DFT results

Formula & System & Theory & Remark & Highest occupied level of the slab (before the step, relative to vacuum) [eV] & Lowest unoccupied level of the slab (before the step, relative to vacuum) [eV] & Change in the cell's outward dipole (at the transition state, from the surface before the step) [e Å] \\
\hline
a-SiO2 slab with a surface OH concentration of 4.1 per nm² & reaction O-H* + O-Sn(iPr)(NMe2)2* → (O)2Sn(iPr)(NMe2)* + HNMe2 (later ligand exchange; following O-H* + Sn(iPr)(NMe2)3 → O-Sn(iPr)(NMe2)2* + HNMe2; the grafted Sn is bonded to one O of the surface), computational cell spanning 1.45 nm^2 & r2SCAN+rVV10 & one patch of a glass that a learned potential made & -5.07 & -1.31 & 0.13 \\